First-principles data

compound & space group & case & method & remark & surface energy γ [J/m^2] \\
\hline
Ta$_2$FeRu$_3$Al$_2$ & #115 & (101)-oriented surface, spin polarization neglected & r2SCAN & may be polar & 3.52 \\
Na$_2$CuIn$_3$Hf$_3$S$_{12}$ & #2 & (001)-oriented surface & r²SCAN+rVV10 & - & 0.34 \\
ZrTa2S7 & P21/m & (001) surface & r²SCAN+rVV10 & - & 0.16 \\
Sc$_2$HfGe$_4$Se$_9$ & #2 & (10-1)-oriented surface & r²SCAN+rVV10 & - & 0.40 \\
Li$_8$Zn$_2$As$_2$Se$_3$ & #166 & (0001)-oriented surface & r²SCAN+rVV10 & - & 0.43 \\
fluorite-type copper dialuminide & - & (311)-oriented surface & r2SCAN & - & 1.58 \\
MgIr2Be2 & P4/mbm & (100) surface & r2SCAN & - & 2.11 \\
PtTe & #164 & (0001)-oriented surface & r²SCAN+D4 & - & 0.19 \\
Nb$_5$VO$_{15}$ & #2 & (100)-oriented surface & r2SCAN & - & 0.86 \\
Zn8I2O15 & P-31m & (0001) surface & r2SCAN & - & 0.45 \\
NaLiZnGeO$_4$ & #82 & (001)-oriented surface & r²SCAN+rVV10 & - & 1.06 \\
Hf2ZrNi2 & C2/m & (10-1) surface, no spin & r2SCAN & - & 1.92 \\
Lu$_{12}$Zr$_{11}$PO$_{41}$N & #8 & (30-1)-oriented surface & r2SCAN & may be polar & 1.26 \\
AuI (aurous iodide) & #63 & (010)-oriented surface & r²SCAN+rVV10 & - & 0.04 \\
Nb$_6$CoGa$_3$ & #38 & (011)-oriented surface & r2SCAN & - & 2.10 \\
Sr$_8$Hf$_3$Ge$_5$O$_{24}$ & #88 & (101)-oriented surface & r2SCAN & perhaps lowered by a distortion & 1.41 \\
Ga$_2$Ti$_2$O$_7$ & #15 & (11-1)-oriented surface & r2SCAN & perhaps lowered by a distortion & 0.80 \\
Mn$_4$GeP & #62 & (103)-oriented surface & r2SCAN & - & 1.54 \\
Er$_2$RhSi$_3$ & #70 & (112)-oriented surface & r2SCAN & - & 1.43 \\
Ag12TcAs3Se16 & Cm & (001) surface & r²SCAN+rVV10 & - & 0.26 \\
CaHgCdF$_6$ & #174 & (10-11)-oriented surface & r²SCAN+rVV10 & - & 0.81 \\
Pt$_3$Ga$_2$GeSi$_3$ & #54 & (101)-oriented surface & r2SCAN & - & 1.08 \\
Hf$_7$ZrO$_{16}$ & #119 & (103)-oriented surface & r2SCAN & - & 1.59 \\
Hf$_5$ZrN$_4$ & #47 & (001)-oriented surface & r2SCAN & - & 1.74 \\
CaIrSi & #198 & (111)-oriented surface & r2SCAN & - & 1.25 \\
Ba$_2$BiNbO$_6$ & #36 & (130)-oriented surface & r2SCAN & - & 0.41 \\
Hf2ZrGe3 & Pnma & (110) surface & r2SCAN & - & 1.49 \\
Cu11Au7Si2 & Cm & (111) surface & r2SCAN & - & 1.20 \\
Sc5Te4Se4 & C2/m & (201) surface & r²SCAN+rVV10 & - & 0.60 \\
NiPd3 & P4/nmm & (203) surface & r2SCAN & - & 1.79 \\
MgGeV$_2$O$_8$ & #12 & (110)-oriented surface & r2SCAN & - & 0.36 \\
Tb$_3$Pd$_3$Ga$_8$ & #63 & (132)-oriented surface & r2SCAN & - & 1.20 \\